First-principles data

| crystal | symmetry | system | theory | theoretical widest DOS gap near the Fermi level E_F [eV] | theoretical HOMO-LUMO gap [eV] |
|---|---|---|---|---|---|
| Zn2Cd5STe6 | P1, triclinic | antimony on the tellurium site (site 6 of 6), 1 in 12 | SG4 | 0.576 | 0.000 |